Compound & Space group & Case & Method & Result \\
\hline
tetragonal Rb2PoCl6 & No. 87 & vanadium substitutional on Po, 1 in every 4 substituted & HSE06 hybrid DFT & calculated gap between the highest occupied and lowest unoccupied levels 2.118 eV; M_tot per cell 1 μB; largest on-site spin moment 1.030 μB \\
tetragonal NaAlSe2 & No. 122 & (110) slab, 7.0 Å thick film & HSE06 hybrid DFT & ionization energy 6.0 eV \\
orthorhombic Ta2Au & No. 69 & Zr(Ta), doped with 12.5% zirconium & HSE03 & density of states N(E) averaged over approximately E_F ± 0.4 eV 0.656 states/eV per atom \\
Ti2Mo2S5Se3 & P3m1 & neutral Se vacancy (site 1 of 3), 36-atom cell & rev-vdW-DF2 & density of states N(E) averaged over approximately E_F ± 0.4 eV 0.367 states/eV per atom \\